Computed values

According to r²SCAN, an O atom (bonded to 1 In and 3 Zn; 3.98 Å from the defect) at interstitial H (charge +1; as a hydroxyl; nearest metals Zn at 2.4 Å, Zn at 2.4 Å, Zn at 2.5 Å, Zn at 2.6 Å and Zn at 2.7 Å) in a-InZnO (In:Zn = 1:5) (remark: not checked against measurements; a learned potential made the glass; includes a lasting rearrangement of the glass; without the cell's charged background, about 0.2 eV higher per unit of positive charge; with the core hole its sign may differ) has an initial-state O 1s binding-energy shift (relative to its element's mean in the defect-free film) of -0.14 eV and an initial-state O 1s binding-energy shift (relative to the same atom without the defect) of 0.04 eV.
According to r2SCAN+rVV10, antipolar Pbca-ZrO2 with 12.5% of the host cations replaced by lanthanum and 3.12% of the oxygen sites left vacant to compensate (ε_xx = ε_yy = +2% referred to the polar phase's (111) plane, this phase's own lowest-energy orientation, one SQS realization, Zr28La4O62) has a volume per cation site of 35.76 Å³ and a mean in-plane stress (positive if tensile) of 5.5 GPa.
At the G0W0@ωB97X-D3(BJ)//ωB97X-D3(BJ) level, gaseous BClBr (name: bromochloroboron) (remark: not checked against measurements) shows a binding energy of occupied level 7 (counted from the highest, with levels of like energy grouped) of 14.8 eV, a binding energy of occupied level 8 (counted from the highest, with levels of like energy grouped) of 16.9 eV, a binding energy of occupied level 9 (counted from the highest, with levels of like energy grouped) of 17.3 eV, a binding energy of occupied level 10 (counted from the highest, with levels of like energy grouped) of 25.0 eV and a binding energy of occupied level 11 (counted from the highest, with levels of like energy grouped) of 26.6 eV.
According to ωB97M-V/SMD//B3LYP-D4, the first transition state in the aqueous cleavage of the Si-C bond of Si(OH)2-CH2 in the ring Si(OH)2CH2(SiH2CH2) (a cluster model of SiC or SiCO) by F⁻ (3 further explicit waters, etchant at 1 mol/L, associative path; at this point: Si-F forms) has a Si-C Wiberg bond order (bond to the leaving group) of 0.74, an intrinsic atomic orbital charge on the central Si of 1.70 e, an intrinsic atomic orbital charge on the leaving C of -1.12 e and a Si-F Wiberg bond order (forming bond) of 0.22.
According to binary-encounter-Bethe (BEB) theory on G0W0 levels//ωB97X-D3(BJ), gaseous TaFCl2 (name: dichlorofluorotantalum) (remark: not checked against measurements; a ground state's spin is unsure; spin-contaminated) has a total electron-impact ionization cross section at 50 eV of 12.1 Å², a total electron-impact ionization cross section at 70 eV of 12.7 Å², a total electron-impact ionization cross section at 100 eV of 12.3 Å², a total electron-impact ionization cross section at 200 eV of 9.78 Å², a total electron-impact ionization cross section at 500 eV of 5.77 Å² and a total electron-impact ionization cross section at 1000 eV of 3.51 Å².
According to binary-encounter-Bethe (BEB) theory on G0W0 levels//ωB97X-D3(BJ), gaseous GaBr3(NHMe2) (name: tribromo(dimethylamine)gallium) (remark: not checked against measurements) has an electron-impact ionization rate coefficient (Maxwellian electrons, kT = 2 eV) of 7.8e-16 m³/s, an electron-impact ionization rate coefficient (Maxwellian electrons, kT = 3 eV) of 6.2e-15 m³/s, an electron-impact ionization rate coefficient (Maxwellian electrons, kT = 5 eV) of 3.8e-14 m³/s and an electron-impact ionization rate coefficient (Maxwellian electrons, kT = 10 eV) of 1.8e-13 m³/s.
At the r2SCAN+rVV10 level, a shorted capacitor of polar (Pca21) ZrO2 (001) between IrAl(110) electrodes (8 cation planes thick, CsCl-type IrAl strained to fit the film, abrupt single-domain model, polarization counted from cubic fluorite, polarized from bottom to top, with one O moved from the film's outermost layer into the electrode at the bottom interface, one per 80 Å², neutral cell, planes counted from the interface that the polarization points away from) (remark: not checked against measurements; an electrode reconstructed) shows an out-of-plane polar cation-anion offset in cation plane 2 of 0.30 Å, an out-of-plane polar cation-anion offset in cation plane 3 of 0.32 Å, an out-of-plane polar cation-anion offset in cation plane 4 of 0.32 Å, an out-of-plane polar cation-anion offset in cation plane 5 of 0.32 Å, an out-of-plane polar cation-anion offset in cation plane 6 of 0.33 Å and an out-of-plane polar cation-anion offset in cation plane 7 of 0.34 Å.
According to r²SCAN, an O atom (bonded to 2 In and 2 Ga; 3.36 Å from the defect) at an O vacancy (charge +2; the missing O was bonded to 1 In and 2 Ga; nearest metals Ga at 2.4 Å, In at 2.5 Å, Ga at 2.5 Å, In at 3.1 Å and Ga at 3.6 Å) in a-InGaO (In:Ga = 1:2) (remark: not checked against measurements; a learned potential made the glass; includes a lasting rearrangement of the glass; without the cell's charged background, about 0.2 eV higher per unit of positive charge; with the core hole its sign may differ) has an initial-state O 1s binding-energy shift (relative to its element's mean in the defect-free film) of 0.71 eV and an initial-state O 1s binding-energy shift (relative to the same atom without the defect) of 0.15 eV.